First-principles data

## Mo(110)-(2×1) with 0.5 ML of O in threefold hollow sites, surface Mo atom (bonded to O and 10 Mo, and to Cl of the adsorbate; 1.1 Å below the adsorbate-free surface's top heavy atom; one of 2 alike) beside reacted SiCl4 (split into Cl3Si (on O) and Cl (on Mo)), coverage 0.89 per nm²
r²SCAN on r²SCAN+rVV10 geometries results
remark: other products may be lower
ground-state QTAIM charge of Mo: 0.49 e
q_Bader(Mo) with the core hole (hole charge included): 0.05 e

## an extra Mo atom in amorphous GeO2, charge +1, mean over cells
r²SCAN results
remark: a learned potential made the glass; charge or spin leaves the guest in some cells
atoms-in-molecules charge of Mo at the migration TS: 2.21 e
M_tot at the migration TS: 1 μB
closest-atom distance from Mo in the transition-state configuration for migration: 1.67 Å
glass strain energy at the top of the migration barrier: 12.95 eV